DFT results

[GAM] Zr5TaGe4 (P4/m, No. 83), -2% biaxial strain in the (001) plane: cell volume per atom = 18.3 Å^3/atom